Calculated properties

We ran LDA on CsCl-type CaTl (+3.38% shear strain between [001] and [110]) (remark: without LO-TO splitting) and found that its top zone-centre optical mode is 151 cm-1.